DFT results

rev-vdW-DF2 gives a sheet of molybdomenite (lead selenite) (2 monolayers) an E_vac − E_VBM of 6.09 eV.
r2SCAN predicts that the (110) surface of ZnSnSb2 [I-42d] (8.9 Å film) has an E_vac − E_VBM of 4.71 eV.
PBEsol gives the (001) facet of ruthenium ditelluride [Pa-3] (9.6 Å thin film) an E_vac − E_VBM of 4.81 eV.
HSE06@PBE gives the (001) facet of ordered Si0.5Ge0.5 [Pmma] (H-terminated 5.5 Å slab) an E_vac − E_VBM of 5.64 eV.
HSE06 predicts that a sheet of Hf2Se8SnZr (remark: doubtful: the k-points may have missed a band edge, or a crossing of bands) has an E_vac − E_VBM of 6.35 eV.
PBE gives the (110) facet of ordered Sn0.25Si0.25Ge0.5 [I-42d] (H-terminated 4.2 Å slab) an E_vac − E_VBM of 4.99 eV.
HSE06@PBE predicts that the (100) facet of ordered Ga0.5Al0.5P [P-4m2] (5.8 Å thin film) has an E_vac − E_VBM of 6.00 eV.
r2SCAN predicts that the (010) surface of Ge2SeTe [Cm] (6.1 Å film) has an E_vac − E_VBM of 5.22 eV.
r²SCAN+D3(BJ) gives a sheet of beta-gallium selenide [P63/mmc] (1L) an E_vac − E_VBM of 6.15 eV. Measurements on GaSe (phase not stated) find an ionisation energy of 5.4 eV.
PBE+D3(BJ) gives the (101) facet of cassiterite (tin dioxide) (10.8 Å thin film) an E_vac − E_VBM of 7.05 eV. Experiment gives SnO2 (P42/mnm) an ionisation energy of 7.9 eV.
PBE+D3(BJ) predicts that a sheet of α-SnO [P4/nmm] (1 layer) has an E_vac − E_VBM of 5.39 eV. In experiments on SnO (P4/nmm), the ionisation energy is 4.65 eV (film, p-type, measured in air, photoelectron spectroscopy in air).
PBE gives the (11-20) facet of HfO3Zn [R3c] (5.3 Å thin film) an E_vac − E_VBM of 6.27 eV.
revPBE predicts that a sheet of ordered HfNI0.5Br0.5 (remark: doubtful) has an E_vac − E_VBM of 5.30 eV.
PBEsol+D3 gives a sheet of Ga2TeSe [R3m] (3 layers) (remark: doubtful) an E_vac − E_VBM of 4.26 eV.
PBEsol gives the (110) surface of MgO [Fm-3m] (10.4 Å film) an E_vac − E_VBM of 4.67 eV. In experiments on MgO (Fm-3m), the ionisation energy is 6.7 eV (MIES).
optB86b-vdW predicts that the (010) surface of alpha-SnS [Pnma] (6.0 Å film) has an E_vac − E_VBM of 5.31 eV. In the lab, SnS (Pnma) shows an ionisation energy of 4.71 eV (single crystal, 300 K, XPS).